First-principles data

We ran rev-vdW-DF2 on Ir(acac)3* → Ir(acac)2* + acac* on Al-precovered Ir(211) (4.4 Al/nm²) (1.82 nm² cell, acac: acetylacetonate) (remark: DFT didn't follow the whole path) and found that its dTS(Ir-O), breaking bond is 2.02 angstrom, its ν‡ (magnitude of the imaginary frequency, fixed slab) is 143 cm⁻¹, its net QTAIM charge on the adsorbate in the transition state is -1.26 e and its E_ZPE(TS) − E_ZPE(IS) is -0.05 eV.